Computed values

## Pd10Au2In3Bi (Pmmm)
DFT-r2SCAN results
average bond length from Bi to its 12 closest atoms: 2.890 Å

## orthorhombic Au6AgBi5In4 (Fmmm)
DFT-PBEsol results
average bond length from Bi to its 12 closest atoms: 3.202 Å

## orthorhombic Au3AgBi2In2 (Pmmm)
DFT-PBEsol results
average bond length from Bi to its 12 closest atoms: 3.141 Å